{"formula": "β-Si3N4(0001) (6.0 NH2/nm², 6.0 NH/nm²)", "case": "surface N atom (bonded to 2 Si, and to Hf of the adsorbate; 1.5 Å below the adsorbate-free surface's top heavy atom) beside the adsorbed product of the step N-H* + N-Hf(NH2)3* → (N)2Hf(NH2)2* + NH3 (earlier: HfCl4 binds at N-H and loses Cl as HCl, then NH3 replaces the grafted group's Cl with NH2, releasing HCl (three times)), 0.67 nm⁻² coverage", "xc": "r²SCAN+rVV10", "remark": "the product may have lower forms", "d(N–Si) [angstrom]": 1.67, "N(surface)-Hf(adsorbate) bond distance [angstrom]": 2.11}
{"formula": "CH3CCHCCH adsorbed on Ni/Si-terminated NiSi(111)", "xc": "optB88-vdW//rev-vdW-DF2", "remark": "the same calculation in rev-vdW-DF2 missed its lab check", "ΔE_f [CH4(g)/H2(g) reference] [eV]": 4.41}
{"formula": "the gas-phase dissociative ionization e⁻ + Zn(NMe2) → Zn + NMe2⁺ + 2 e⁻", "xc": "B2GP-PLYP-D3(BJ)//ωB97X-D3(BJ)", "remark": "not checked against measurements; a ground state's spin is unsure; the ion is taken intact, though it has a lower isomer", "thermochemical threshold at 0 K [eV]": 9.24}
{"formula": "H interstitial defect in amorphous InGaZnO4, cooling rate = 3 K/ps", "case": "charge +1, H bonded to an O whose neighbours are In at 2.22 Å, In at 2.25 Å, Zn at 2.32 Å, next O at 1.93 Å from the H", "xc": "r2SCAN", "remark": "a learned potential made the glass; this method's wavenumbers just missed their lab check", "ν_O-H (harmonic) [cm⁻¹]": 3545, "O–H distance [angstrom]": 0.976, "Bader charge on H [e]": 0.60}
{"formula": "neutral hydrolysis of the Si–O bond in Si(OH)3-OPO(OH)2 (a cluster model of phosphosilicate glass) in aqueous solution", "case": "pure water, 3 explicit water molecules added, via the associative pathway", "xc": "PBE0-D3(BJ)/SMD//B3LYP-D4", "remark": "this method missed its lab check", "Gibbs energy of activation at 25 °C taken as the largest increase from the reactants or any preceding minimum [kJ mol⁻¹]": 49.6, "base-10 logarithm of the per-bond Eyring rate (s⁻¹) in neat water at 25 °C": 4.1}
{"formula": "single P_Ir defect on a site 0.7 Å under the stepped (211) surface of Ir", "xc": "BEEF-vdW on rescaled rev-vdW-DF2 geometries", "remark": "the same calculation in rev-vdW-DF2 missed its lab check on pure metals", "substitutional impurity formation energy (μ_P set by gaseous PH3 minus 3/2 H2, μ_Ir by bulk solid Ir) [eV]": -0.69, "E_seg (vs. equivalent site 4.6 Å deep, negative when this site is preferred) [eV]": -1.86}
{"formula": "WN", "sg": "Pm-3m", "xc": "PBEsol on r²SCAN geometries", "formation energy per atom [eV per atom]": -0.55, "experimental value": "WN (phase not stated): formation enthalpy = -24 kJ/mol"}
{"formula": "atomic N adsorbed on bare wurtzite ZnO(10-10)", "case": "coverage 0.75 per nm²", "xc": "ωB97M-V//r²SCAN+rVV10", "remark": "not checked against measurements; a bond of the surface opens", "E_slab+ads − E_slab − E_ads,free [eV]": -1.66, "adsorption energy with respect to 1/2 N2(g) [eV]": 3.35}